Computed values

According to r2SCAN-L, Hf2Zr2C2SeS (P3m1) (P3m1 ordered phase, 5% dissimilar pairs) (remark: doubtful: it includes the strain energy of another functional's geometry) has an energy measured from that of the P-6m2 ordering with an unlike-pair fraction of 32% of 3.827 meV per atom.